According to HSE, Sr4As2Te (I-42d) has a calculated least direct gap of 2.22 eV and a calculated band gap with spin-orbit coupling of 2.10 eV.
According to r2SCAN+rVV10, AlB2 (P6/mmm) (face: (0 0 1)) has a share of the equilibrium shape on {0001} of 21 %.
At the r²SCAN level, Lu8Al4C9 (P2/m) (remark: the magnetic order is undecided) shows a largest atomic moment of 0.03 μB, a magnetisation of 0.03 T and a size of the spin polarisation at Fermi level of 43 %.
At the r²SCAN level, TiTa3Si2 (113) (Cmmm) shows a work function of 4.33 eV.
At the r2SCAN+rVV10 level, Ti2GeSe (Pmma) shows a formation energy of -0.91 eV per atom.
At the r²SCAN level, Ga4As2O9 (Pmna) shows a calculated band gap of 3.35 eV.
At the r2SCAN+rVV10 level, Na4Mo3As3H (P21/m) (nonmagnetic calculation) shows a volume of 18.9 Å³ per atom.
According to r²SCAN, Al4Mo2O9 (P-3c1) has a volume of 9.3 Å³ per atom.
According to r2SCAN+rVV10, BiGaO3 (P4mm) has a volume of 12.6 Å³ per atom.
According to r2SCAN+rVV10, CsCdZn3Ga3Al2Te3Se9 (1-10) (P1) has a surface energy of 0.50 J/m².
According to an optimally tuned hybrid (PBE-based), Cs2Mo3O10 (C2/c) has a tuned share of exact exchange at short range of 21.4 % and a spread of the Wannier function that it's tuned on of 1.04 Å².
According to r²SCAN, Ac3AlN (Pm-3m) has a formation energy of -0.69 eV per atom.
At the derived from HSE06, and from the study of doping limits (r2SCAN, against HSE06's band edges) level, Cu2MoO4 (Fddd) shows a span between the two doping limits of 1.37 eV.
At the r²SCAN level, BaIrAs2 (131) (Cmcm) shows a work function of 3.43 eV.
At the r2SCAN+rVV10 level, LiTlMg2Zn4S8 (P-42m) shows a magnetic moment of 0.00 μB per atom.
According to RPBE, BiRh2Te3 (100) (Pc) has an adsorption energy of C by RPBE of 4.33 eV, an adsorption energy of CH3 by RPBE of 1.03 eV and an adsorption energy of C less that of CH3 by RPBE of 3.30 eV.
According to r2SCAN+rVV10, K5As4 (C2/m) has an elongation of the equilibrium shape of 1.14, a flatness of the equilibrium shape of 1.44, a share of the equilibrium shape on its main form of face of 23 %, a mean surface energy of the equilibrium shape of 0.38 J/m², a formation energy of a 5 nm particle of -0.486 eV per atom and a sphericity of the equilibrium shape of 0.88.
According to vdW-DF-cx, ThTe3 (P21/m) has a magnetic moment of 0.00 μB per atom.
According to r2SCAN+rVV10, SeO2 (Pm) has a calculated least direct gap of 4.07 eV.
At the r²SCAN level, Co3Ge (Fm-3m) shows a largest atomic moment of 1.85 μB, a magnetisation of 1.15 T, a size of the spin polarisation at Fermi level of 54 % and a lead of parallel spins over the best other order of 116 meV per magnetic atom.
At the r²SCAN level, Hf16Ni31HgAl16 (Cm) shows a density of 9.87 g/cm³, an energy above competing phases of 43 meV/atom, a cohesive energy of 5.35 eV/atom and a states at Fermi level of 0.66 per eV per atom.
According to r2SCAN+rVV10, CsY3Zr5N9 (P3m1) has an energy above competing phases of 34 meV/atom and a states at Fermi level of 0.19 per eV per atom.
At the r2SCAN+rVV10 level, SiPCl (R3m) shows a barrier to sliding of 0.67 meV/Å².
According to HSE, YBi2ScO8 (C2) has a calculated least direct gap of 2.33 eV and a calculated band gap with spin-orbit coupling of 2.28 eV.